Q: What does optB88-vdW//rev-vdW-DF2 give for RuF* dissociation to Ru* and F* on Ru(0001) at a preadsorbed N coverage of 5.9 nm⁻² (surface cell area 1.02 nm²) (remark: the same calculation in rev-vdW-DF2 missed its lab check on clean surfaces' barriers; the layer rearranges into a higher form than its reference, and a lower one may exist)?
A: The reaction barrier measured from the adsorbed reactant is 0.99 eV, the reverse E_a relative to isolated adsorbed products is 0.29 eV and the E_TS(covered) − E_TS(clean), both relative to the gas phase is 0.49 eV.